We ran DFT (r2SCAN) on interstitial Be in MoP (space group P-6m2) and found that its net Bader charge of beryllium is 1.47 e, its Be site moment, m(Be) is 0 Bohr magnetons, its trace of the relaxation volume tensor is 6.2 Å^3, its nearest Be–P separation is 2.02 Å and its nearest Be–Mo separation is 2.46 Å.